A sheet of Mo3Se2S4 (P1) (1 layer) was studied in DFT-LDA, where its E_vac − E_VBM equals 5.9 eV.
Within DFT (PBE), a (100) slab of white tin (tin) (11.9 Å thick layer) is found to have a density of electronic states g(E) within roughly 0.4 eV on either side of the Fermi level of 0.551 states/eV per atom.
TiPt8 (I4/mmm) was studied in rev-vdW-DF2, where its density of electronic states g(E) within roughly 0.2 eV on either side of the Fermi level equals 0.955 states/eV per atom.
Within DFT (PBEsol), In2Ga3P2As3 (Cm) is found to have an electron band mass of 0.03 mₑ.
Within DFT (PBEsol), CsLaCdN2 (Cmc21) is found to have an atomic volume of 21 Å³ per atom.
Within DFT (PBE), a (001) slab of calcium fluoride (Pnma) (7.0 Å thick layer) is found to have an E_vac − E_VBM of 8.0 eV. When CaF2 (Fm-3m) is measured, the ionisation energy is 11.96 eV (printed as work function, counted from valence band top).
A (110) slab of zinc-blende boron phosphide (F-43m) (6.4 Å thick layer) was studied in rSCAN, where its E_vac − E_VBM equals 6.0 eV.
A (110) slab of NaCl-type hafnium carbide (6.6 Å thick layer) was studied in DFT (PBE), where its ⟨dNN⟩ equals 2.171 Å, its distance between the top and bottom atomic planes of the slab equals 4.706 Å and its closest atom–atom distance equals 2.161 Å.
A (11-20) slab of titanium monoxide (P-6m2) (7.0 Å thick layer) was studied in DFT (PBEsol), where its workfunction equals 3.8 eV. Measurements on TiO (phase not stated) find a work function of 4.7 eV (photoemission spectroscopy).
Within r2SCAN meta-GGA, a (100) slab of RuC2 (Pmmn) (6.4 Å thick layer) is found to have a density of electronic states g(E) within roughly 0.2 eV on either side of the Fermi level of 0.591 states/eV per atom.
pyrite-type silicon diphosphide was studied in r2SCAN meta-GGA, where its density of electronic states g(E) within roughly 0.4 eV on either side of the Fermi level equals 0.106 states/eV per atom.
Within r2SCAN meta-GGA, a (100) slab of ordered Sn0.5Si0.5O2 (I-4) (13.1 Å thick layer) is found to have an electron affinity of 5.2 eV.
Within SevenNet-l3i5 (machine-learned potential), Ni2Cu3 (C2/m) is found to have a compression modulus of 159 GPa.
Within HSE06@PBE, the neutral selenium vacancy (site 1 of 3) in aluminum selenide (Cc) (supercell of 30 atoms) is found to have a calculated largest energy gap near the Fermi level of 2.766 eV and a calculated gap between the highest occupied and lowest unoccupied levels of 2.766 eV. When undoped Al2Se3 (α, monoclinic, Cc) is measured, the band gap is 3.1 eV.
Within PET-OMAD-S (machine-learned potential), a (0001) slab of Pt2Ga3 (P-3m1) (21.0 Å thick layer) is found to have a surface energy γ of 1.1 J m⁻².
Within r2SCAN meta-GGA, K4PCl (R-3m) (remark: doubtful) is found to have a density of electronic states g(E) within roughly 0.4 eV on either side of the Fermi level of 0.109 states/eV per atom.
Rb4MoS4 (P-43m) was studied in DFT (PBEsol), where its cell parameter a equals 6.605 Å.
Within r2SCAN meta-GGA, neutral antisite nitrogen on the carbon sublattice in CrMo3C2N2 (P-6m2) (vs. pure elements, 32 atoms/cell) is found to have a formation energy of -1.0 eV.
Within DFT (PBEsol), the (110) surface of ScVGe4 (F222) (4.3 Å film) is found to have a workfunction of 4.2 eV.
A 2D sheet of HfSbCl (P3m1) (layer number N = 1) was studied in DFT-LDA (remark: doubtful: it includes the strain energy of another functional's geometry), where its formation energy equals -0.9 eV per atom.
Within PET-OMat-S (machine-learned potential), the neutral nitrogen vacancy (next to 6 Ho) in Ho3ScN4 (Pm-3m) (vs. pure elements, 32 atoms/cell) (remark: not the ground state) is found to have a formation energy of 3.5 eV.
Within DFT (PBE), a (110) slab of HfPtBi (I4mm) (9.7 Å thick layer) is found to have a calculated energy gap of 0.0 eV.
alpha′-Ag3In (Pm-3m) was studied in r2SCAN+rVV10 (remark: doubtful), where its density of electronic states g(E) within roughly 0.4 eV on either side of the Fermi level equals 0.302 states/eV per atom.
Within MACE-MPA-0 (machine-learned potential), a (10-10) slab of cadmoselite (cadmium selenide) (11.1 Å thick layer) is found to have a surface energy γ of 0.2 J m⁻².
Within PET-OMAD-S (machine-learned potential), ScZr2C3 (I4/mmm) is found to have an elastic stiffness coefficient c44 of 96.30 GPa.
A (110) slab of elpasolite Cs2KScCl6 (Fm-3m) (7.8 Å thick layer) was studied in PET-OMat-S (machine-learned potential), where its surface energy γ equals 0.1 J m⁻².
Neutral interstitial hafnium in Hf2SSe2Te (P3m1) (+1.2% biaxial strain in the (0001) plane of the ordered structure, 24-atom supercell) was studied in DFT-LDA, where its density of electronic states g(E) within roughly 0.4 eV on either side of the Fermi level equals 0.330 states/eV per atom.
A thin film exposing the (0001) face of Cu2Al3 (around 10 angstroms thick, outermost aluminum swapped out for cobalt) was studied in DFT (PBEsol), where its density of electronic states g(E) within roughly 0.2 eV on either side of the Fermi level equals 0.866 states/eV per atom, its spin polarization near the Fermi level equals -53.22 % and its maximum local spin moment equals 1.336 μ_B.
Nitrogen at the oxygen position (site 1 of 3) in B-tantala (10% N substitution) was studied in DFT (PBEsol), where its total spin magnetic moment of the cell equals 1 μ_B and its maximum local spin moment equals 0.449 μ_B.
Zr3CN2 (P-3m1) was studied in DFT-LDA, where its density of electronic states g(E) within roughly 0.4 eV on either side of the Fermi level equals 0.267 states/eV per atom.
Within DFT (PBEsol), ordered Hf0.5Ti0.5C (Pmmn) is found to have a density of electronic states g(E) within roughly 0.4 eV on either side of the Fermi level of 0.155 states/eV per atom.
Within MACE-MPA-0 (machine-learned potential), niobium phosphide (I41md) is found to have a formation energy of -1.0 eV per atom.